DFT results

germanium dangling bond back-bonded to three germanium atoms near the interface of GeO₂ with Ge(001), 0.9 Å into the Ge from interface 1, total charge -1, reaction: Ge-H + H in a bond of the channel → bare Ge + H2 by HISS (remark: one path at one site in one model; the bonds that change differ from those named; not checked against measurements) => energy of the initial state relative to the neutral dangling bond alone, H2 in the gas and an electron at the conduction edge of Ge 0.52 eV, energy of the transition state relative to the neutral dangling bond alone, H2 in the gas and an electron at the conduction edge of Ge 1.19 eV, energy of the final state relative to the neutral dangling bond alone, H2 in the gas and an electron at the conduction edge of Ge -0.56 eV